First-principles data

## ordered In₂.₅Ga₀.₅N₂As in P1, phosphorus substituting for arsenic (PAs) (next to 1 Ga and 3 In), 1 out of 4
SG4 results
density of states within about 0.4 eV of the Fermi energy: 0.070 states/eV per atom

## TiWMoAl9 in Fmm2, neutral Al vacancy (next to 8 Al, 2 Mo and 2 Ti), 36-atom cell
DFT (r2SCAN) results
density of states within about 0.4 eV of the Fermi energy: 0.243 states/eV per atom

## A15 niobium-germanium, lithium substituting for germanium (LiGe), doped with 25% lithium
revTPSS results
remark: doubtful: the average over energy may be far from the value at the Fermi level itself, and can even change the other way
density of states within about 0.4 eV of the Fermi energy: 1.156 states/eV per atom

## ordered PtS₀.₂SeTe₀.₈ in P3m1, oxygen substituting for selenium (OSe) (site 4 of 5), 1 out of 15
HSE06+D3(BJ) results
density of states within about 0.4 eV of the Fermi energy: 0.217 states/eV per atom

## Sc₂SbTe in R3̄m, neutral antimony vacancy defect (VSb), cell size N_atoms = 28
OFR2 results
density of states within about 0.4 eV of the Fermi energy: 0.630 states/eV per atom

## ZrMoN2 in Pnma
hybrid DFT (HSE06) results
density of states within about 0.4 eV of the Fermi energy: 0.237 states/eV per atom

## cubic Laves phase Co₂Ti, aluminum substituting for cobalt (AlCo), 1 out of 16
r²SCAN+rVV10 results
density of states within about 0.4 eV of the Fermi energy: 1.288 states/eV per atom

## PbSn₂Pd₉ in P3̄m1
SCAN results
density of states within about 0.4 eV of the Fermi energy: 0.462 states/eV per atom

## Sn₃VS₄Te₄ in P3m1, arsenic substituting for sulfur (As_S) (site 4 of 4), 1 out of 12
BEEF-vdW results
remark: doubtful: the cells may differ in a second way, such as a distortion that only some of them made, so their differences needn't come from the stated change
density of states within about 0.4 eV of the Fermi energy: 0.545 states/eV per atom
spin polarisation near the Fermi level: 24.13 %
total spin moment per cell: 3.638 μB
largest on-site spin moment: 1.470 μB

## Sn₄Ti₇ in C2/m, cadmium substituting for tin (CdSn) (10-fold site), 1 out of 12
DFT (PBEsol) results
density of states within about 0.4 eV of the Fermi energy: 1.044 states/eV per atom

## Sn₂Ru in I4/mcm, gold substituting for ruthenium (AuRu), 1 out of 8
HSE12s results
density of states within about 0.4 eV of the Fermi energy: 0.381 states/eV per atom

## V4AgTe8 in I-4m2
DFT (PBEsol) results
density of states within about 0.4 eV of the Fermi energy: 0.567 states/eV per atom
spin polarisation near the Fermi level: 19.10 %
largest on-site spin moment: 1.584 μB

## Ta₄B₃Sn in P6₃/mmc, neutral boron vacancy defect (VB) (site 1 of 2), cell size N_atoms = 48
r²SCAN+SOC results
density of states within about 0.4 eV of the Fermi energy: 0.281 states/eV per atom

## Mg₂Sr₃ in P4/mbm, barium substituting for strontium (BaSr) (4-fold site), 1 out of 18
r²SCAN+SOC results
density of states within about 0.4 eV of the Fermi energy: 0.970 states/eV per atom

## ordered TaW₀.₅Mo₀.₅N₂ in P3m1, neutral tungsten-on-tantalum antisite defect (WTa) (site 2 of 2), cell size N_atoms = 32
DFT (PBEsol) results
density of states within about 0.4 eV of the Fermi energy: 0.299 states/eV per atom

## ordered NbSe₀.₂₅S₁.₇₅ in P3m1
HSE12 results
density of states within about 0.4 eV of the Fermi energy: 0.401 states/eV per atom

## GaMn₈Ti₃ in P3m1, zirconium substituting for titanium (ZrTi) (next to 12 Mn and 4 Ti), 1 out of 9
MS-B86bl results
density of states within about 0.4 eV of the Fermi energy: 1.071 states/eV per atom

## Ga₁₇ZnRu₆Sc₆ in Fm3̄m
DFT (LDA) results
density of states within about 0.4 eV of the Fermi energy: 0.385 states/eV per atom

## IrO2 in P42/mnm, Be substituting for Ir, 1 in 8
HISS+SOC results
density of states within about 0.4 eV of the Fermi energy: 0.219 states/eV per atom

## SnTaHf₂S₈ in P3m1
rVV10 results
density of states within about 0.4 eV of the Fermi energy: 0.220 states/eV per atom

## Al₄Ir₃Ru₃Ti₂ in Imm2
OFR2 results
density of states within about 0.4 eV of the Fermi energy: 0.270 states/eV per atom

## In6P2As3Sb in P3m1, N substituting for P (site 1 of 2), 1 in 6
HSEsol results
density of states within about 0.4 eV of the Fermi energy: 0.366 states/eV per atom

## Al₂Nb₂Ti in P4/mbm
AM05 results
density of states within about 0.4 eV of the Fermi energy: 0.780 states/eV per atom

## Ca3Pd2Ag in P4/mmm
hybrid DFT (HSE06) results
density of states within about 0.4 eV of the Fermi energy: 0.327 states/eV per atom